First-principles data

compound	space group	method	result
triclinic lanthanum tungsten oxide (La₂W₂O₉)	P-1	r²SCAN	elastic constant (C44) 30.8 GPa; elastic constant (C55) 44.1 GPa; elastic constant (C66) 47.0 GPa; elastic constant (C14) 4.1 GPa; elastic constant (C15) -0.4 GPa; elastic constant (C16) -11.5 GPa
monoclinic intermetallic Ba₂Pt₂Ga₃Sn	Cm	r²SCAN	elastic constant (C46) 0.7 GPa
triclinic C₈H₆O₆Pb	P-1	r2SCAN+rVV10	elastic constant (C45) -1.7 GPa; elastic constant (C46) 3.6 GPa; elastic constant (C56) -0.9 GPa
orthorhombic manganese molybdenum nitride (MnMoN₂)	Pbcm	r²SCAN	elastic constant (C11) 501 GPa; elastic constant (C12) 158 GPa; elastic constant (C13) 100 GPa; elastic constant (C22) 504 GPa; elastic constant (C23) 101 GPa; elastic constant (C33) 544 GPa
Ti4SnO10	P-1	r²SCAN	elastic constant (C44) 110 GPa; elastic constant (C55) 131 GPa; elastic constant (C66) 143 GPa; elastic constant (C14) 11.5 GPa; elastic constant (C15) -3.7 GPa; elastic constant (C16) -8.3 GPa
orthorhombic F2 I1 O2 Rb1	Pca2₁	r²SCAN	elastic constant (C44) 11.8 GPa; elastic constant (C55) 7.2 GPa; elastic constant (C66) 10.1 GPa
MgMn2SnO6	R3	r2SCAN+U	elastic constant (C15) -1.1 GPa
orthorhombic cobalt germanide (Co₇Ge)	Pmm2	r²SCAN	elastic constant (C44) 65.1 GPa; elastic constant (C55) 83.0 GPa; elastic constant (C66) 72.2 GPa
monoclinic magnesium vanadium cobalt antimonide (MgV₂Co₃Sb₃)	Cc	r²SCAN	elastic constant (C46) 7.2 GPa
LaNiAu	C2/m	r²SCAN	elastic constant (C46) -2.0 GPa
tetragonal iron aluminum boride (Fe₂AlB₂)	P4/mbm	r²SCAN	elastic constant (C11) 499 GPa; elastic constant (C12) 135 GPa; elastic constant (C13) 148 GPa; elastic constant (C33) 442 GPa; elastic constant (C44) 179 GPa; elastic constant (C66) 176 GPa
monoclinic lanthanum tungsten silicide (La₂W₃Si₄)	P2₁/c	r²SCAN	elastic constant (C11) 249 GPa; elastic constant (C12) 96.3 GPa; elastic constant (C13) 87.1 GPa; elastic constant (C22) 253 GPa; elastic constant (C23) 88.8 GPa; elastic constant (C33) 274 GPa